Simulation summary

Q: What does r2SCAN meta-GGA give for a neutral vacancy on the Nb sublattice (site 1 of 2) in Nb₆C₃N (No. 146) (40-atom host supercell)?
A: The mean radial displacement of the defect's first coordination shell (positive outward) is 0.008 angstrom and the largest atomic shift in the host crystal is 0.078 angstrom.

Q: What does vdW-DF2 give for PtTeCl2 (P-1)?
A: The volume is 27.6 Å3/atom.

Task: estimate the HSE06 hybrid DFT result for IrPdNi₄Ge₄Si₂ (No. 107).
Answer: transverse acoustic velocity vT in polycrystalline form 2.168 km/s and Debye temperature from elastic constants 304.5 K

Q: What does rVV10 give for a two-dimensional structure of Ti₂Mo₃S₁₀ (No. 8) (2 layers thick)?
A: The work function φ is 6.18 eV.

Task: estimate the HSE06 hybrid DFT result for Hf on the Zr site (next to 8 In, 1 Mg and 3 Zr) in MgZr₅In₆ (No. 2) (substituted fraction x = 1/10).
Answer: average DOS within approximately ±0.4 eV of the Fermi level 0.445 states/eV per atom

Q: What does r2SCAN+rVV10 give for TiCo₄Ge₆(100) surface (No. 121) (9.1 Å slab) (remark: doubtful: it includes the strain energy of another functional's geometry)?
A: The surface formation energy is 1.84 J/m2.

Q: What does optPBE-vdW give for PtPd₅(100) surface (No. 12) (4.5 Å slab) (remark: doubtful: it includes the strain energy of another functional's geometry)?
A: The surface formation energy is 1.49 J/m2.

Task: estimate the MGGAC result for a neutral H interstitial in La₃Bi₂Te (No. 71) (30-atom host supercell).
Answer: average DOS within approximately ±0.4 eV of the Fermi level 0.350 states/eV per atom

Q: What does MACE-MPA-0 (machine-learned potential) give for Zn on the Au site in BaAuGe (No. 194) (substituted fraction x = 1/8)?
A: The substitutional energy is 0.47 eV.

Q: What does r2SCAN+D3(BJ) give for a sheet of Mo3S5Te (Cm) (1 layer) (remark: doubtful)?
A: The electron affinity (EA) is 3.81 eV.

Q: What does GGA-PBEsol give for In3PSb2 (P-3m1)?
A: The K0 is 62 GPa.

Task: estimate the GGA-PBEsol result for Sn₃Ge₄C(112̄0) surface (No. 156) (8.1 Å slab).
Answer: surface formation energy 0.61 J/m2